Simulation summary

Within PBE, NiCu3 (Cmmm) (+1.2% biaxial strain in the (100) plane) is found to have a density of states within about 0.2 eV of the Fermi level of 0.524 states/eV per atom, a mean Fermi velocity of 4.825 10⁵ m/s, an energy relative to the unstrained cell of 2.332 meV/atom and a mean in-plane stress, positive in tension of 3.032 GPa.

Within PBEsol, In3ScO6 (R3) is found to have a lattice constant a of 5.448 Å, a lattice constant c of 14.46 Å, a density of 6.506 g/cm³ and a mean distance to the nearest neighbour of 2.098 Å.